Computed values

At the r2SCAN+rVV10 level, Mg2RhCu3 in R-3m shows a volume of 14.3 Å³/atom.